First-principles data

HSE06 hybrid DFT predicts that a film, in (10-10) orientation, of Ti2NiAl3 (about 9 Å thick (on the ordered crystal's own axes), with Si for the outermost Al) has a net moment of 0.4 μB/atom.

DFT (PBEsol) predicts that the (110) face of tetragonal V2CrCo in No. 123 (6.1 Å film) has a net moment of 0.2 μB/atom.

HSE06 hybrid DFT predicts that triclinic FePdNi3 in No. 2 has a net moment of 1.2 μB/atom.

r²SCAN+rVV10 gives tetragonal Ta2TiO6 in No. 136 a net moment of 0.2 μB/atom.

PBEsol+SOC predicts that the (100) surface of EuCuOSe in P4/nmm (3.9 Å film) has a net moment of 1.6 μB/atom.

HSE06 hybrid DFT gives the (001) face of monoclinic Ca2FeN2 in No. 12 (11.2 Å film) (remark: not the ground state) a net moment of 0.4 μB/atom.

DFT (PBEsol) predicts that tetragonal Co2Cu5 in No. 139 has a net moment of 0.4 μB/atom.

DFT-LDA predicts that the (001) surface of Cr4SnS8 in F-43m (10.0 Å film) has a net moment of 0.9 μB/atom.

r2SCAN meta-GGA predicts that the (11-20) face of rhombohedral Mn2Fe4Co in No. 160 (4.9 Å film) has a net moment of 3.1 μB/atom.

HSE12s predicts that the (001) face of monoclinic VSi2O6 in No. 15 (7.5 Å film) has a net moment of 0.1 μB/atom.

DFT (PBEsol) predicts that a film, in (110) orientation, of MgMnRhPt (about 9 Å thick) has a net moment of 1.1 μB/atom.

HSE06 hybrid DFT gives U2BiN2 in I4/mmm a net moment of 0.7 μB/atom.